First-principles data

## Al$_{0.6}$Si$_{0.4}$N$_{1.13}$/4H-SiC heterojunction
dielectric-dependent PBE0 results
remark: a learned potential made the glass
calculated dielectric film band gap (E$_{g}$): 4.25 eV

## Ga$_{2}$O$_{3}$/4H-SiC heterojunction
dielectric-dependent PBE0 results
remark: a learned potential made the glass
calculated dielectric film band gap (E$_{g}$): 4.69 eV

## Y$_{0.6}$Al$_{0.4}$O$_{1.29}$N$_{0.14}$/GaN heterojunction
dielectric-dependent PBE0 results
remark: a learned potential made the glass
calculated dielectric film band gap (E$_{g}$): 5.04 eV

## amorphous Hf0.7Si0.3O1.71N0.19 on 4H-SiC
dielectric-dependent PBE0 results
remark: a learned potential made the glass
calculated dielectric film band gap (E$_{g}$): 6.13 eV

## amorphous Hf0.6Tb0.4O1.8 on 4H-SiC
dielectric-dependent PBE0 results
remark: a learned potential made the glass; 4f levels left out
calculated dielectric film band gap (E$_{g}$): 6.01 eV

## Al$_{0.7}$Er$_{0.3}$O$_{1.5}$/4H-SiC heterojunction
dielectric-dependent PBE0 results
remark: a learned potential made the glass; 4f levels left out
calculated dielectric film band gap (E$_{g}$): 6.62 eV

## DyYO$_{3}$/4H-SiC heterojunction
dielectric-dependent PBE0 results
remark: a learned potential made the glass; 4f levels left out
calculated dielectric film band gap (E$_{g}$): 5.49 eV

## Y$_{0.6}$Ge$_{0.4}$O$_{1.7}$/GaN heterojunction
dielectric-dependent PBE0 results
remark: a learned potential made the glass
calculated dielectric film band gap (E$_{g}$): 5.76 eV

## Si$_{0.8}$La$_{0.2}$O$_{1.9}$/4H-SiC heterojunction
dielectric-dependent PBE0 results
remark: a learned potential made the glass
calculated dielectric film band gap (E$_{g}$): 8.17 eV

## amorphous Mg0.7Sc0.3O1.15 on 4H-SiC
dielectric-dependent PBE0 results
remark: a learned potential made the glass
calculated dielectric film band gap (E$_{g}$): 5.81 eV

## Zr$_{0.9}$Sc$_{0.1}$O$_{1.95}$/GaN heterojunction
dielectric-dependent PBE0 results
remark: a learned potential made the glass
calculated dielectric film band gap (E$_{g}$): 5.62 eV

## amorphous Hf0.6La0.4O1.8 on GaN
dielectric-dependent PBE0 results
remark: a learned potential made the glass
calculated dielectric film band gap (E$_{g}$): 5.83 eV

## Ga$_{0.7}$Si$_{0.3}$O$_{1.65}$/GaN heterojunction
dielectric-dependent PBE0 results
remark: a learned potential made the glass
calculated dielectric film band gap (E$_{g}$): 6.03 eV

## Al$_{0.5}$Ti$_{0.5}$O$_{1.07}$N$_{0.46}$/GaN heterojunction
dielectric-dependent PBE0 results
remark: a learned potential made the glass
calculated dielectric film band gap (E$_{g}$): 4.10 eV

## amorphous Al0.6Be0.4O1.3 on GaN
dielectric-dependent PBE0 results
remark: a learned potential made the glass
calculated dielectric film band gap (E$_{g}$): 7.65 eV

## Al$_{0.7}$Si$_{0.3}$ON$_{0.43}$/GaN heterojunction
dielectric-dependent PBE0 results
remark: a learned potential made the glass
calculated dielectric film band gap (E$_{g}$): 6.12 eV

## Si$_{0.8}$Ca$_{0.2}$O$_{1.8}$/4H-SiC heterojunction
dielectric-dependent PBE0 results
remark: a learned potential made the glass
calculated dielectric film band gap (E$_{g}$): 8.37 eV

## CaZrO$_{3}$/GaN heterojunction
dielectric-dependent PBE0 results
remark: a learned potential made the glass
calculated dielectric film band gap (E$_{g}$): 5.85 eV

## amorphous Hf0.8Sm0.2O1.9 on GaN
dielectric-dependent PBE0 results
remark: a learned potential made the glass; 4f levels left out
calculated dielectric film band gap (E$_{g}$): 6.19 eV

## AlO$_{1.09}$N$_{0.27}$/GaN heterojunction
dielectric-dependent PBE0 results
remark: a learned potential made the glass
calculated dielectric film band gap (E$_{g}$): 5.92 eV

## Al$_{0.8}$Mg$_{0.2}$O$_{1.02}$N$_{0.25}$/GaN heterojunction
dielectric-dependent PBE0 results
remark: a learned potential made the glass
calculated dielectric film band gap (E$_{g}$): 5.62 eV

## Si$_{3}$N$_{4}$/GaN heterojunction
dielectric-dependent PBE0 results
remark: a learned potential made the glass
calculated dielectric film band gap (E$_{g}$): 4.66 eV

## Y$_{0.9}$In$_{0.1}$O$_{1.5}$/4H-SiC heterojunction
dielectric-dependent PBE0 results
remark: a learned potential made the glass
calculated dielectric film band gap (E$_{g}$): 5.24 eV

## Ho$_{0.6}$Si$_{0.4}$O$_{1.7}$/4H-SiC heterojunction
dielectric-dependent PBE0 results
remark: a learned potential made the glass; 4f levels left out
calculated dielectric film band gap (E$_{g}$): 6.79 eV